First-principles data

Cd$_5$OS$_4$ (I$\bar{4}$m2) by HSE06 + spin-orbit coupling → undoped conductivity over relaxation time (a, 900 K) 0.00016 ×10¹⁸ per Ω m s, undoped conductivity over relaxation time (c, 900 K) 0.00015 ×10¹⁸ per Ω m s